crystal  symmetry  case  functional  electron work function [eV]
Nb2 Pt1 S8 Sn1  #6  nanosheet, 1 monolayer  optB88-vdW  6.04
AgCu  P4/nmm  (101) surface, 8.3 Å film  r2SCAN+D3(BJ)  4.29